DFT results

According to r2SCAN+SOC, tetragonal ordered Sn₀.₂Si₀.₈ [I4₁/amd] has a computed minimum direct band gap of 0.356 eV.
According to HSE06, monoclinic Ag₂Rb₅KBr₄ [C2/m] (-0.75% [100] uniaxial strain) has a computed minimum direct band gap of 2.299 eV, a total energy per atom referenced to zero strain of 0.082 meV/atom and a longitudinal stress in uniaxial tension (+) or compression (−) of -0.081 GPa.